First-principles data

## bare (111) face of copper, reaction [C2H3O2]* + Hf(OiPr)4 → OiPr* + [C2H3O2]Hf(OiPr)3* (Hf(OiPr)4 = tetraisopropoxohafnium) at a full inhibitor layer of acetic acid (bound by AcOH → C2H3O2* + ½ H2; 6.7 per nm²), supercell area 1.48 nm², p_gas = 10 Pa
transition-state theory on rev-vdW-DF2//r²SCAN+rVV10 results
remark: not checked against measurements; a lower path may exist; a product has no bond to the surface, and might desorb; with estimated vibrations
log10 of the net rate per site in s⁻¹ at 150 °C, ignoring competing reactions: -32.1
log10 of the net rate per site in s⁻¹ at 250 °C, ignoring competing reactions: -26.8
log10 of the net rate per site in s⁻¹ at 350 °C, ignoring competing reactions: -23.1

## silicon (100) surface, 2×1 dimer reconstruction, with one chlorine atom on each dimer atom, reaction Cl* + Hf(MeCp)2Me(OMe) → Me* + Hf(MeCp)2Cl(OMe) (Hf(MeCp)2Me(OMe) = methoxo(methyl)bis(methylcyclopentadienyl)hafnium), A = 1.18 nm² per cell
r²SCAN+rVV10 results
remark: not checked against measurements
energy change of reaction from isolated reactants to adsorbed products: -1.82 eV
reaction energy from the separated reactants to the separated products: -1.29 eV
energy cost of desorbing the volatile by-product: 0.53 eV

## adsorbate-free amorphous HfO2, reaction Ru(tmm)(CO)3 → Ru(tmm)(CO)2* + CO (Ru(tmm)(CO)3 = tricarbonyl(trimethylenemethane)ruthenium) at a full inhibitor layer of (dimethylamino)trimethylsilane (bound by SiMe3(NMe2) → SiC3H9* + C2H6N*; 0.8 per nm²), A = 1.19 nm² per cell
r²SCAN+rVV10 results
remark: one patch of a glass that a learned potential made
TS bond length of the reacting Ru–O pair: 2.74 angstrom
TS bond length of the reacting Ru–C pair: 2.54 angstrom

## a-SiO2 (4.1 OH/nm²), reaction O-H* + Hf(NMe2)4 → O-Hf(NMe2)3* + HNMe2 (Hf(NMe2)4 = tetrakis(dimethylamido)hafnium) at a full inhibitor layer of (dimethylamino)dimethyl(octyl)silane (bound by SiMe2(nOct)(NMe2) + H* → SiC10H23* + C2H7N; 2.8 per nm²), supercell area 1.45 nm², p_gas = 10 Pa
transition-state theory on rev-vdW-DF2//r²SCAN+rVV10 results
remark: not checked against measurements; a higher saddle may lie on the way; an unconfirmed saddle; one patch of a glass that a learned potential made; the slab has a lower form; with estimated vibrations
Arrhenius E_a of the reaction from the adsorbed state at 250 °C: 2.99 eV
decadic logarithm of the rate coefficient in s⁻¹ for reaction out of the adsorbed state at 250 °C: -18.9
lg of the reactive collision probability at the surface at 250 °C: -30.6

## bare (110) face of tungsten, reaction Hf(MeCp)2Me(OMe) → Hf(MeCp)2(OMe)* + Me* (Hf(MeCp)2Me(OMe) = methoxo(methyl)bis(methylcyclopentadienyl)hafnium) at a full inhibitor layer of aniline (bound by aniline → C6H6N* + ½ H2; 2.7 per nm²), less one molecule per cell,, A = 1.48 nm² per cell
r²SCAN+rVV10 results
remark: not checked against measurements; a product has no bond to the surface, and might desorb
energy change of reaction from isolated reactants to adsorbed products: -0.85 eV

## pristine (100) surface of TiN, reaction C3H7Cl2Si* + H2 → C3H8Cl2Si + H* at a full inhibitor layer of trichloro(propyl)silane (bound by Si(nPr)Cl3 → SiC3H7Cl2* + Cl*; 1.7 per nm²), A = 1.78 nm² per cell
RPBE//r²SCAN+rVV10 results
remark: r2SCAN+rVV10 missed its lab check on layers' densities and losses
activation barrier relative to the adsorbed state: 1.29 eV
transition-state level, with the zero of energy at the separated reactants: 1.31 eV
energy change of reaction from isolated reactants to adsorbed products: 0.78 eV
reaction energy from the separated reactants to the separated products: 0.57 eV
energy cost of desorbing the volatile by-product: -0.21 eV

## bare (0001) face of ruthenium, reaction [C2H3O2]* + Ru(acac)2(CO)2 → [C2H3O2]Ru(acac)2(CO)* + CO (Ru(acac)2(CO)2 = bis(acetylacetonato)dicarbonylruthenium) at a full inhibitor layer of acetic acid (bound by AcOH → C2H3O2* + ½ H2; 7.6 per nm²), supercell area 1.57 nm², p_gas = 10 Pa
transition-state theory on rev-vdW-DF2//r²SCAN+rVV10 results
remark: not checked against measurements; a higher saddle may lie on the way; from a constrained structure, not a true saddle; with estimated vibrations
log10 of the net rate per site in s⁻¹ at 150 °C, ignoring competing reactions: -31.6
log10 of the net rate per site in s⁻¹ at 250 °C, ignoring competing reactions: -26.3
log10 of the net rate per site in s⁻¹ at 350 °C, ignoring competing reactions: -22.6

## bare (111) face of platinum, reaction HfCl4 → HfCl3* + Cl* at a full inhibitor layer of butylphosphonic acid (bound by BuPO3H2 → PC4H10O3* + ½ H2; 4.8 per nm²), less one molecule per cell,, A = 1.67 nm² per cell
optB88-vdW//r²SCAN+rVV10 results
remark: not checked against measurements; the reference layer relaxed to a lower form
energy change of reaction from isolated reactants to adsorbed products: -2.05 eV

## bare (110) face of molybdenum, MoO2Cl2 adsorbed on a full inhibitor layer of (dimethylamino)dimethyl(3,3,3-trifluoropropyl)silane (bound by SiMe2(C2H4CF3)(NMe2) → SiC7H15NF3* + ½ H2; 2.0 per nm²), A = 1.54 nm² per cell
r²SCAN+rVV10 results
remark: the adsorbed precursor is ionized, so this holds only at about one per cell
shortest distance from the molecule's Mo to an inhibitor's H: 2.94 angstrom
elevation of the precursor's Mo above the highest non-hydrogen atom of the undisturbed layer: -1.0 angstrom
Bader net charge of the adsorbate: -0.47 e

## amorphous WO3 with 4.1 OH per nm² (a model of tungsten's native oxide) on which MoOF4 has reacted with a surface O-H* to give O-MoOF3* and HF, reaction MoOF3* + H2 → MoHOF2* + HF, A = 1.46 nm² per cell
r²SCAN+rVV10 results
remark: one patch of a glass that a learned potential made; the precursor's own reaction is doubtful
d_Mo-H (new bond, product state): 1.70 angstrom

## amorphous TiO2 (4.1 OH nm⁻²) after the ligand exchange O-H* + RuCpEt(CO)2 → O-Ru(C5H5)(CO)2* + C2H6, H2 adsorbed, supercell area 1.46 nm², p_gas = 10 Pa
transition-state theory on HSE06-D3(BJ)//r²SCAN+rVV10 results
remark: not checked against measurements; one patch of a glass that a learned potential made
log10(θ) at adsorption-desorption equilibrium for the intact molecule, 250 °C, reactions ignored: -7.7

## a-MoO3 with 4.1 OH/nm² (Mo native oxide model), reaction MoCl5 → MoCl4* + Cl* at a full inhibitor layer of acetic acid (bound by AcOH + OH* → C2H3O2* + H2O; 4.1 per nm²), supercell area 1.46 nm², p_gas = 10 Pa
transition-state theory on rev-vdW-DF2//r²SCAN+rVV10 results
remark: not checked against measurements; a structure isn't fully relaxed; from a constrained structure, not a true saddle; may be too low, as electrons probably enter the slab's coarsely sampled conduction band; one patch of a glass that a learned potential made; the reference layer relaxed to a lower form; the top may be a constrained point on the way into the layer; with estimated vibrations
Arrhenius E_a of the reaction from the adsorbed state at 400 °C: 0.50 eV
decadic logarithm of the rate coefficient in s⁻¹ for reaction out of the adsorbed state at 400 °C: 9.5
log10 of forward reaction events per site per second at 400 °C, disregarding the reverse reaction: 2.4

## a-Al2O3 (7.2 OH/nm²), reaction O-H* + Ru(acac)3 → O-Ru(acac)2* + Hacac (Ru(acac)3 = tris(acetylacetonato)ruthenium), A = 2.22 nm² per cell
HSE06-D3(BJ)//r²SCAN+rVV10 results
remark: not checked against measurements; one patch of a glass that a learned potential made; other bonds change too; the product isn't quite the equation's; the slab has a lower form
reaction energy from the separated reactants to the separated products: 0.51 eV

## a-Si3N4 surface bearing 4.3 NH2 groups and 4.3 NH groups per nm², reaction [C9H21NO3Si]H* + HfCl4 → [C9H21NO3Si]HfCl3* + HCl at a full inhibitor layer of (3-aminopropyl)triethoxysilane (bound by APTES → SiC9H22NO3* + H*; 1.7 per nm²), less one molecule per cell,, supercell area 1.16 nm², p_gas = 10 Pa
transition-state theory on HSE06-D3(BJ)//r²SCAN+rVV10 results
remark: not checked against measurements; its edge-sharing tetrahedra may be unusually reactive; no saddle was found; one patch of a glass that a learned potential made; the products lie above the transition state; the slab has a lower form; with estimated vibrations
log10 of the net rate per site in s⁻¹ at 150 °C, ignoring competing reactions: -9.3
log10 of the net rate per site in s⁻¹ at 250 °C, ignoring competing reactions: -4.4
log10 of the net rate per site in s⁻¹ at 350 °C, ignoring competing reactions: -1.0

## distorted bare cubic TaN(100) surface, reaction MoO2Cl2 → MoO2Cl* + Cl* at a full inhibitor layer of (dimethylamino)trimethylsilane (bound by SiMe3(NMe2) → SiC5H14N* + ½ H2; 1.9 per nm²), A = 1.54 nm² per cell
rev-vdW-DF2//r²SCAN+rVV10 results
remark: not checked against measurements; an unconfirmed saddle; its electronic state is in doubt; the ideal slab's distortion is peculiar to this cell
transition-state level, with the zero of energy at the separated reactants: -4.84 eV
TS energy on the inhibited surface relative to that on the uninhibited surface, each at its best site: 0.07 eV